Simulation summary

r²SCAN with HSE06 band edges predicts that Cr on Mg's site in MgZn3O4 [Pmn21] (remark: further charges may be stable) has a unpaired electrons (charge +3) of 1.
r²SCAN + spin-orbit coupling predicts that HfNi5Pt6 [Cmmm] has an orbital moments (spins along a, Hf) of -0.012 μB and an orbital moments (spins along c, Hf) of -0.016 μB.
r²SCAN + spin-orbit coupling predicts that monoclinic CrBr₂Cl [C2/m, monoclinic] has an orbital moments (spins along [0.16 0 1], Cr) of 0.005 μB, an orbital moments (spins along [0.16 0 1], Br) of 0.005 μB and an orbital moments (spins along b, Cr) of 0.006 μB.
r²SCAN gives monoclinic IrNi₃ [C2/m, monoclinic] a width of hyperbolic range of 0.00 eV.
HSE06 + spin-orbit coupling predicts that electrons in Ba2ZrTiS6 [R-3m] has a highest power factor over relaxation time (300 K) of 4.9 ×10¹⁰ W/(m K² s).
r²SCAN gives monoclinic IrCoAs₆ [C2/m, monoclinic] a field gradient Vzz (Ir) of -3.65 ×10²¹ V/m² and a field gradient's asymmetry (Ir) of 0.63.
r²SCAN+rVV10 gives monoclinic Ag₂BaGeSe₂S₂ [C2, monoclinic] a rms displacement along one axis at 0 K (Ag) of 0.055 Å, a rms displacement along one axis at 0 K (Ba) of 0.042 Å, a rms displacement along one axis at 0 K (Ge) of 0.042 Å, a rms displacement along one axis at 0 K (Se) of 0.046 Å and a rms displacement along one axis at 0 K (S) of 0.056 Å.
HSE gives a F atom occupying a Se lattice site (FSe) in orthorhombic Ag₂CaSiSe₄ [I222, orthorhombic] a transition level above valence band (+1/-1) of 0.41 eV and a transition level below conduction band (+1/-1) of 0.39 eV.